r²SCAN predicts that diffusion of interstitial P in NiSi [Pnma, orthorhombic] (at rest P takes a site of Ni and pushes that atom out, at the highest saddle for diffusion within the (001) plane, P next to 4 Ni and 2 Si, host Ni displaced off the lattice sites) has a shortest P-Ni interatomic distance of 2.01 Å, a shortest P-Si interatomic distance of 2.16 Å and an off-center displacement of P from the vacancy at the nearest ideal Ni site of 0.94 Å. r²SCAN predicts that P substituting for Ni at the Σ3 (112)[1-10] symmetric tilt grain boundary in CsCl-type NiAl (2.49 solute atoms per nm²) has a d_min(P-Ni) of 2.14 Å, a d_min(P-Al) of 2.34 Å, a Bader partial charge on the P solute of -1.78 e and a Δδn (normal expansion, relative to clean GB) of 0.13 Å.